Simulation summary

With DFT (r2SCAN), we obtain for the calcium cobalt carbide CaCoC [P42/mmc] a mean atomic volume of 16 Å^3/atom. With r2SCAN+U, we obtain for the rubidium titanium vanadium chloride Rb2TiVCl6 [P-3m1] a mean atomic volume of 27 Å^3/atom. Calculations on U5CN3 [P3m1] with DFT (r2SCAN) yield a mean atomic volume of 15 Å^3/atom. Calculations on BaMgPb [P4/nmm] with DFT (r2SCAN) yield a mean atomic volume of 34 Å^3/atom. With r2SCAN+rVV10, we obtain for the cesium copper chloride Cs6Cu3Cl10 [Fmmm] a mean atomic volume of 33 Å^3/atom. Calculations on EuSeO3 [Pmn21] with DFT (r2SCAN) yield a mean atomic volume of 17 Å^3/atom. Calculations on Ni6Se5F [Cmm2] with r2SCAN+rVV10 yield a mean atomic volume of 17 Å^3/atom. Calculations on Li2Sc5Ag intermetallic [P-6m2] with DFT (PBE) yield a mean atomic volume of 23 Å^3/atom. Calculations on LaPtIn4 intermetallic [P4/mmm] with DFT (r2SCAN) yield a mean atomic volume of 24 Å^3/atom. Calculations on FeRhAl2 intermetallic [I4/mmm] with DFT (r2SCAN) yield a mean atomic volume of 13 Å^3/atom. Calculations on Cs2Se [Fdd2] with rev-vdW-DF2 yield a mean atomic volume of 46 Å^3/atom. Calculations on the manganese nickel tin arsenide Mn4Ni4SnAs3 [Pm] with DFT (r2SCAN) yield a mean atomic volume of 14 Å^3/atom.